W2AlInO8 (P-3m1) by HSE06 (remark: doubtful: the cell and its end members may not have kept one structure) -> enthalpy of mixing ΔH_mix from the P-3m1 end members WInO4 and WAlO4 204.0 meV/atom